Computed values

a-Ge₂₂S₄₄.₉Si₁₁Te₂₂.₁
functional: a learned potential
density: 3.247 g/cm³
number density: 31.71 atoms/nm³
mean coordination: 2.678

a-Ta₀.₆₂Hf₀.₂Y₀.₁₈O₂.₂₂
functional: r2SCAN with HSE06's shift
remark: a learned potential made the glass
computed Tauc gap: 4.69 eV
refractive index at 633 nm: 2.109

a-Al₀.₈₃Nb₀.₁₇O₁.₆₇
functional: r2SCAN with HSE06's shift
remark: a learned potential made the glass
computed Tauc gap: 4.73 eV
refractive index at 633 nm: 1.819

a-La₀.₅₂Si₀.₃Al₀.₁₈O₁.₆₅
functional: r2SCAN
remark: a learned potential made the glass
static dielectric constant: 14.8

a-Hf₀.₅₃Pb₀.₁₉Ge₀.₁₇Zr₀.₁₁O₁.₈₁
functional: r2SCAN with HSE06's shift
remark: a learned potential made the glass
computed Tauc gap: 4.18 eV
refractive index at 633 nm: 2.087

a-S₂₁Se₃₆Si₄₃
functional: r2SCAN with HSE06's shift
remark: a learned potential made the glass; this method failed a lab check: Tauc gap, between like materials
computed Tauc gap: 2.41 eV

a-Zr₀.₃₃Si₀.₃₁Ti₀.₁₉Hf₀.₁₇O₂
functional: r2SCAN
remark: a learned potential made the glass
static dielectric constant: 14.8

a-Sn₀.₇₆In₀.₂₄O₁.₈₈
functional: r2SCAN
remark: a learned potential made the glass
static dielectric constant: 16.3